DFT results

Crystal	Symmetry	System	Theory	Remark	Result
Pt$_{2}$AuSn$_{4}$	R-3m, rhombohedral	Al substituting for Sn (6-fold site), site fraction 1/16	r²SCAN	-	N(E) within ~0.4 eV of E$_{F}$ 0.324 states/eV per atom
Pt$_{2}$Pd$_{4}$In(110) surface	C2/m, monoclinic	10.7 Å thin film	r2SCAN+SOC	doubtful: it includes the strain energy of another functional's geometry	specific surface energy 1.8 J/m^2
SrAu$_{2}$Zn$_{2}$(100) surface	P4/nmm, tetragonal	6.8 Å thin film	DFT-LDA	doubtful: it includes the strain energy of another functional's geometry	specific surface energy 1.2 J/m^2
BaCaIr$_{2}$N$_{2}$	P-4m2, tetragonal	neutral Ca on the Ir site, 24-atom supercell, elemental reference states	MACE-MPA-0 (machine-learned potential)	-	energy of formation 0.3 eV